DFT results

MnSe5SnSr2 in Cmc21, #36 was studied in r2SCAN+rVV10, where its unsigned on-site spin magnetic moment (Mn, w/ SOC) equals 4.15 μ_B.
Within r2SCAN, Ag2NiO2 in C2/m is found to have a silver 4d occupation number per atom of 9.8, an EF-referenced center of mass of the occupied Ag 4d partial DOS of -4.21 eV, a nickel 3d occupation number per atom of 8.1, an EF-referenced center of mass of the occupied Ni 3d partial DOS of -2.89 eV, an oxygen 2p occupation number per atom of 5.0 and an EF-referenced center of mass of the occupied O 2p partial DOS of -4.44 eV.
Within r2SCAN, Ga2Ir5Si in Pbam, #55 is found to have a mean Ir Bader volume of 16.9 Å3, a mean Ga Bader volume of 9.3 Å3 and a mean Si Bader volume of 7.3 Å3.
ILiMgSe in R3m, #160 was studied in r2SCAN+rVV10, where its in-plane (ab) hole effective mass equals 1.2 mₑ and its effective mass of holes in the c direction equals 2.4 mₑ.
Within r2SCAN, CaZn3Zr2 in P4/mmm, #123 is found to have a real part of the dielectric function at 633 nm of 2.4 and an imaginary dielectric function ε2(633 nm) of 19.
LiY6In5 in Cmmm was studied in r2SCAN, where its reflectivity at 450 nm equals 54 %, its reflectivity at 550 nm equals 57 %, its reflectivity at 633 nm equals 56 % and its reflectivity at 650 nm equals 56 %.
CuSi4Ti2 in Cmcm, #63 was studied in r2SCAN, where its titanium 3d density of states at the Fermi energy per eV per titanium atom equals 0.67, its copper 3d density of states at the Fermi energy per eV per copper atom equals 0.11 and its silicon 3p density of states at the Fermi energy per eV per silicon atom equals 0.13.
CsNpO6Pb2 in R3, #146 was studied in r2SCAN shifted to the HSE06 gap + SOC, where its long-wavelength refractive index equals 2.15, its ion-clamped dielectric constant equals 4.64, its refractive index n (λ = 589 nm) equals 2.41, its Δn(λ → ∞) equals 0.130, its birefringence Δn at 589 nm equals 0.162 and its energy at which direct absorption first reaches 1 per micrometre equals 2.12 eV.
stannite Cu2SiTe4Zn was studied in r2SCAN+rVV10, where its in-plane (ab) electron effective mass equals 0.21 mₑ and its conduction-band effective mass along c equals 0.28 mₑ.
Within r2SCAN+rVV10, Y5AgTe4 in I4/m is found to have a ħω_p (intraband, unscreened) of 2.02 eV, a smallest principal Drude plasma energy ħω_p of 1.51 eV, a lowest plasmon energy ħω_pl of 15.46 eV, a quasi-static Q_LSPR (−ε1/ε2) at 633 nm of 0.06, a fraction of incident sunlight absorbed by an opaque specimen of 55 % and a fraction of daylight transmitted by a 10-nm-thick film of 55 %.
LaGdCu2O2S2 in P4mm was studied in r2SCAN, where its bulk modulus divided by modulus of rigidity equals 2.29, its speed of longitudinal sound waves equals 4.71 km/s, its transverse sound velocity equals 2.47 km/s, its average sound velocity equals 2.77 km/s, its Debye temperature equals 326 K and its minimum lattice thermal conductivity equals 0.84 W/m·K.
Within r2SCAN+rVV10, La5Ge2Te2 in Cmce is found to have a germanium 4p occupation number per atom of 2.9, an EF-referenced center of mass of the occupied Ge 4p partial DOS of -1.79 eV, a tellurium 5s occupation number per atom of 1.6, an EF-referenced center of mass of the occupied Te 5s partial DOS of -12.03 eV, a tellurium 5p occupation number per atom of 4.4 and an EF-referenced center of mass of the occupied Te 5p partial DOS of -3.84 eV.
Within r2SCAN, Au6SrZn6 in Immm, #71 is found to have a CIELAB lightness of 88, a colour parameter a* of 2, a CIELAB yellow-blue coordinate b* of 0.00 and a colour coordinate C* (CIELAB) of 2.
Within r2SCAN, BaPdGa in Pbcm is found to have a bandwidth of hyperbolic dispersion of 0.00 eV and an average interband dielectric loss factor ε″ over the 800–2500 nm band of 29.
Within r2SCAN, Ge2Ni2Pd in Immm, #71 is found to have a CIELAB lightness of 76, a colour parameter a* of 0.00, a CIELAB yellow-blue coordinate b* of 7 and a colour coordinate C* (CIELAB) of 7.
RbNd2CuS4 in Cmcm was studied in r2SCAN, where its K0 equals 53 GPa.
Within r2SCAN+rVV10 shifted to the HSE06 gap, C16H30CrO4P2 in P-1 is found to have an energy at which direct absorption first reaches 1 per micrometre of 4.37 eV, a theoretical energy difference ΔE (absorption onset minus band gap) of 0.00 eV, an energy at which direct absorption first reaches 10 per micrometre of 4.41 eV, an α_dir(589 nm) of 0.00 per μm and an ideal solar cell efficiency for a 0.5 μm thick absorber with direct absorption only of 0.0 %.
ClKPbS in R3m, #160 was studied in r2SCAN+rVV10, where its in-plane (ab) hole effective mass equals 1.7 mₑ and its effective mass of holes in the c direction equals 3.1 mₑ.
Within r2SCAN+rVV10, C2H18F6N8O2Si in P-1, #2 is found to have an elastic stiffness constant C11 of 47.2 GPa, an elastic stiffness constant C12 of 12.9 GPa, an elastic stiffness constant C13 of 24.2 GPa, an elastic stiffness constant C22 of 26.4 GPa, an elastic stiffness constant C23 of 17.9 GPa and an elastic stiffness constant C33 of 40.0 GPa.
Within r2SCAN, C6Cr2La3 in P63/m, #176 is found to have a theoretical direct band gap of 0.18 eV.
CePaN2Te in I4mm was studied in r2SCAN, where its in-plane (ab) hole effective mass equals 45 mₑ and its effective mass of holes in the c direction equals 22 mₑ.
Within r2SCAN shifted to the HSE06 gap, CdCs2Sn in Cmcm, #63 is found to have a long-wavelength refractive index of 3.14, an ion-clamped dielectric constant of 9.84, a refractive index n (λ = 589 nm) of 3.67, a Δn(λ → ∞) of 0.624, a birefringence Δn at 589 nm of 1.476 and an energy at which direct absorption first reaches 1 per micrometre of 1.01 eV.
Within r2SCAN, Ni7PdPt4 in P-1, #2 is found to have a D(EF) with spin-orbit interaction of 1.12 per eV per atom.
PrO in Fm-3m was studied in r2SCAN, where its density of states at the Fermi energy equals 0.39 per eV per atom.